LDA gives monoclinic RbCN (remark: doubtful: it includes the strain energy of another functional's geometry) a ΔE$_{f}$ of -0.24 eV per atom. Experimentally, RbCN (Fm-3m) has a formation enthalpy of -117 kJ/mol, or -0.404 eV/atom (298.15 K). r2SCAN gives ZrCu2Ga [Fm-3m] (-1.5% uniaxial strain along [111]) a DOS near E$_{F}$ (about ±0.2 eV) of 0.280 states/eV per atom, a ⟨v$_{F}$⟩ of 7.885 10⁵ m/s, an energy difference ΔE with respect to the unstrained lattice of 1.758 meV per atom and an axial stress under uniaxial loading (tensile positive) of -2.727 GPa. r2SCAN predicts that LaZnGe [Imma] has a DOS near E$_{F}$ (about ±0.2 eV) of 0.607 states/eV per atom, an orientationally averaged unscreened plasma frequency of 3.015 eV and an orientationally averaged ρλ figure of merit of 24.23 10⁻¹⁶ Ω m². r2SCAN predicts that orthorhombic CsBi$_{2}$F$_{7}$ (cesium bismuth fluoride) [Cmmm] (-0.75% [001] uniaxial strain) has an average volume per atom of 19.6 Å³/atom.